## MgZn5S4Se2 [P3m1], -1% biaxial strain in the (0001) plane
PBEsol results
lowest optical-branch frequency at the BZ center (negative for an imaginary mode): 33.35 cm^-1
ε_∞ (isotropic average): 6.099
n_∞ (orientational average): 2.470
optical anisotropy Δn (n_e − n_o): 0.007

## 3R-copper indium oxide
PBEsol results
lowest optical-branch frequency at the BZ center (negative for an imaginary mode): 124.9 cm^-1
direction-averaged lattice contribution to the thermal conductivity at 300 K: 28.09 W/m-K
phonon thermal conductivity κ_ph in the plane normal to c at 300 K: 24.38 W/m-K
c-axis lattice thermal conductivity at 300 K: 35.53 W/m-K
orientation-averaged phonon thermal conductivity at 300 K for isotopically pure material: 28.70 W/m-K

## PbZnSe2 [Cm, no. 8]
PBEsol results
lowest optical-branch frequency at the BZ center (negative for an imaginary mode): 30.37 cm^-1
ε_∞ (isotropic average): 9.257
n_∞ (orientational average): 3.042

## Ca3PBr3 [Pm-3m, no. 221]
PBEsol results
lowest optical-branch frequency at the BZ center (negative for an imaginary mode): 37.73 cm^-1
ε_∞ (isotropic average): 5.191
n_∞ (orientational average): 2.278
optical anisotropy Δn (n_e − n_o): 0.000